Simulation summary

crystal & space group & system & theory & remark & result \\
\hline
Cl substituting for Si at the coincidence interface of tetragonal MoSi2(110) with Si-terminated 3C-SiC(111) & - & one solute atom per 0.71 nm², matched at 4:9 surface cells, rotated by 0.1°, SiC strained by -2% and -2.3% & GGA-PBEsol & not checked against measurements; an idealized interface, with no sites tried inside the SiC & lowest segregation energy, referenced to a substitutional site in bulk MoSi$_{2}$ (negative values favour segregation) -2.77 eV \\
polar orthorhombic (Pca21) HfO2 with La on 6.25% of the cation sites and compensating vacancies on 1.56% of the O sites & - & (111) film at -3% biaxial strain, one quasi-random Hf30La2O63 cell, single domain, axis 1 the long one and 3 along the polarization as counted from fluorite & DFT-LDA & not checked against measurements & piezoelectric tensor component e$_{33}$ -2.15 C m⁻²; piezoelectric tensor component e$_{31}$ -0.70 C m⁻²; piezoelectric tensor component e$_{32}$ -1.75 C m⁻²; piezoelectric tensor component e$_{15}$ 0.10 C m⁻²; piezoelectric tensor component e$_{24}$ 0.89 C m⁻² \\
amorphous SiO2 with 4.1 OH per nm² & - & etch step (*O)SiF3 + CF4(g) → *OCF3 + SiF4(g) (CF4 breaking the last Si-O back bond; once the site has reacted with 2 HF), at the Si that starts bonded to F at 1.56, F at 1.57, F at 1.57 and O at 1.60 Å, whose 1.60 Å bond breaks, 1.45 nm² cell & HSE06-D3(BJ)//r2SCAN+rVV10 with a CCSD(T) cluster correction & not checked against measurements; one patch of a glass that a learned potential made; one site of one small amorphous model; the surface is metastable, as it has a lower form & energy of adsorption before reaction (negative = favourable) -0.19 eV; energy of reaction for infinitely separated reactants and products 0.14 eV; E(adsorbed products) − E(separated reactants) -0.11 eV \\
gas-phase dissociative electron attachment e⁻ + PH2(NHMe) → PH(NHMe) + H⁻ & - & - & PBE0-D3(BJ)//ωB97X-D3(BJ) & not checked against measurements & reaction threshold energy from thermochemistry at 0 K 2.47 eV \\
YNi2Ge2 & I4/mmm & - & r²SCAN & not checked against measurements & Ge-p fraction of the projected DOS at the Fermi energy 21 % \\
an extra Cu atom in amorphous Ta4N & - & relaxed from the largest voids, mean over sites & r²SCAN & a learned potential made the glass & net atomic charge of Cu at its resting site from Bader analysis -0.98 e; Bader volume of Cu at rest 14.7 Å^3; magnetic moment of Cu at rest 0.0 μB; equilibrium distance between Cu and the closest atom 2.43 Å \\
gaseous SnF2(OH)2 & - & name: difluorodihydroxotin & ωB97M-V//ωB97X-D3(BJ) & not checked against measurements & VIE 12.74 eV; adiabatic ionization potential 11.63 eV; VEA 0.67 eV; adiabatic electron affinity E$_{ea}$ 1.75 eV; vertical detachment energy of the anion 3.48 eV \\
α-quartz GeO2 & P3121 & interstitial Na & HSE & a lower state may be missing; a further charge may be stable; this method missed its lab check & highest stable charge state 1 e; q$_{min}$ (lowest stable charge state) 0.00 e \\